Crystal; System; Method; Remark; Result
a-Si-H (19 at.% H, balance Si, 2.246 g/cm3); -; r²SCAN with HSE06's shift; "a learned potential made the glass; this method failed a lab check: refractive index"; refractive index at 633 nm 3.984
a-Zr–O (33.3 at.% Zr and 66.7 at.% O); substitutional chlorine on the oxygen site, site-averaged, electron reservoir at the VBM and atomic reservoirs of Cl₂ and O₂ molecules; HSE06; "this method failed its lab check; a learned potential made the glass; the carrier often lies away from the defect"; "defect formation energy (q = 0) 3.67 eV; defect formation energy (q = -1) 8.19 eV"